Computed values

1. bare Ni(111), ordered monolayer of the phosphonic acid C18H39O3P (R-PO(OH)2 → RPO3* + H2, R = octadecyl), 3.85 molecules per nm², 1 per cell: r2SCAN+rVV10 on rev-vdW-DF2 geometries (remark: not checked against measurements; uncertain by about 0.2 μB) change in the ferromagnetic slab's spin moment on coating 0.3 μB per molecule
2. bare (0001)-oriented cobalt surface, ordered monolayer of the carboxylic acid C7HF5O2 (R-COOH → RCOO* + ½ H2, R = pentafluorophenyl), packing density 3.81 molecules/nm², 2 per supercell: rev-vdW-DF2 (remark: not checked against measurements; uncertain by about 0.2 μB) change in the ferromagnetic slab's spin moment on coating -0.1 μB per molecule